Calculated properties

HSE06 + spin-orbit coupling run on Sn_Si at the a-Ti0.50Si0.50/Si contact (sample 11, plane 1, site 1, neighbours: 3 Ti, 3 Si) finished: segregation energy relative to the bulk = -0.42 eV, ΔΦBn = 0.011 eV
HSE06 (VASP, on relaxed structures, repeats: 2x1x1) run on O hopping along Si⁰-Si³⁺-O at a Si(111)/SiO2 interface, model E (entry 33: Si-Si 2.43 Å, Si-O-Si 131°) finished: formation energy referenced to the atom in crystalline Si = -2.01 eV
r²SCAN run on Al_Si at the a-Ti0.50Si0.50/Si contact (sample 6, plane 1, site 3, neighbours: 4 Ti, 2 Si) finished: extra volume due to the impurity atom = 4.81 Å3, remaining energy difference once the dopant is removed = 0.00096 eV, residual volume change after dopant removal (absolute value) = 0.16 Å3
r²SCAN run on a Σ19(331) grain boundary in Ir with Cl for its roomy atom finished: GB excess volume = 1.38 Å, specific resistance γR = 0.754 fΩ m²
r²SCAN run on O-decorated Ru (10-12) grain boundary (interstitial sites 1 and 2 occupied) finished: average segregation energy per defect = -1.70 eV, grain boundary energy = -2.17 J/m^2, GB excess volume = 1.27 Å
the mean of r2SCAN and BEEF-vdW run on O on Os(0001) under +5% strain finished: E_ads(O) at 1/4 ML = -2.86 eV, ΔE_ads(O, 1/4 → 1/2 ML) = -2.23 eV, O adsorption energy (θ = 1/2 → 1 ML) = -1.81 eV, work function at 1/4 ML relative to the clean surface = 0.00 eV, ν⊥(O) at 1/4 ML = 441 cm^-1, swap energy of the two topmost layers of the oxygen-covered surface = 0.00 eV atom⁻¹
HSE06 + spin-orbit coupling run on substitutional Se on Si site 1 (2 Ge and 2 Si neighbors) in layer 1 of the a-Ti0.50(Si,Ge)0.50/Si0.5Ge0.5 interface (sample 11) finished: segregation energy relative to the bulk = -1.41 eV, ΔΦBn = -0.299 eV
LDA (VASP, on a learned potential's structure, mesh ang: 32) run on S-substituted (20-21) grain boundary of Ru (small-volume site) finished: average segregation energy per defect = -0.93 eV, grain boundary energy = 0.48 J/m^2
the mean of r2SCAN and BEEF-vdW run on O2 on adsorbate-free Cu(111) finished: activation energy for O2 dissociation = 0.00 eV, dissociative adsorption energy of O2 = -2.83 eV, Φ before O2 adsorption = 4.88 eV
r2SCAN (our DFT code, on a learned potential's structure) run on C-decorated Ru (20-21) grain boundary (interstitial sites 1 and 2 occupied) finished: specific resistance γR = 0.855 fΩ m²
r²SCAN run on substitutional Sb on Si site 1 of plane 2, with 4 Si nearest neighbors, in sample 1 of an amorphous Ti0.50Si0.50 contact to Si finished: extra volume due to the impurity atom = 10.1 Å3, remaining energy difference once the dopant is removed = 0.00060 eV, residual volume change after dopant removal (absolute value) = 0.020 Å3
r²SCAN run on C-doped Mo Σ13(510) GB (C_i at site 1 + C_Mo at the open site) finished: average segregation energy per defect = -0.59 eV, grain boundary energy = 1.21 J/m^2, GB excess volume = 1.05 Å
HSE06 (VASP, layers: 4) run on O2 on adsorbate-free Pt(111) finished: activation energy for O2 dissociation = 0.68 eV, dissociative adsorption energy of O2 = -1.97 eV, Φ before O2 adsorption = 5.85 eV
r2SCAN (our DFT code, on a learned potential's structure) run on Σ5 (210) boundary in rhodium containing a substitutional chlorine impurity at the expanded site finished: specific resistance γR = 0.669 fΩ m²
r²SCAN run on Σ5(310) GB in Cu with interstitial S at site 2 finished: average segregation energy per defect = -0.97 eV, grain boundary energy = 0.199 J/m^2, GB excess volume = 1.04 Å, specific resistance γR = 0.892 fΩ m²
CCSD(T) (Psi4, jul-cc-pV(D+d)Z) run on insertion AlH + H3Si–OH → H3Si–AlH–OH finished: energy of the insertion transition state relative to the free reactants = 16.25 kJ/mol